First-principles data

DD-r2SCANH with spin-orbit coupling predicts that orthorhombic HfCa2O4 (Pbam) has a calculated VBM–CBM gap of 6.70 eV.

DFT-r2SCAN predicts that tetragonal Ga5Ni (I4/mcm) has a magnetic moment per atom of 0.00 μB per atom.